Crystal & Case & Functional & Remark & Electron affinity of the P+ face measured from the bulk EC [eV] \\
\hline
free-standing (011) slab of polar orthorhombic (Pca21) HfO₂ with 8 cation layers & c-axis polarization, substitution of 2 F for one O on both sides of the slab (3 per side, cell area 37 Å²) & one-shot HSE06 on r2SCAN+rVV10 orbitals and geometries & not checked against measurements; the k-mesh can miss a band edge & 3.50 \\